First-principles data

DFT-PBEsol gives substitutional Mg at the Σ5(310)[001] symmetric tilt grain boundary in fcc Cu (0.20 nm² of boundary per Mg atom, tensile test along the boundary normal at T = 0 K, in-plane lattice constants held fixed, 40-site bicrystal, shortest in-plane dimension 3.6 Å, boundary separation 12 Å) (remark: not checked against measurements) a change in the ideal tensile strength from the clean boundary's of -12.6 %.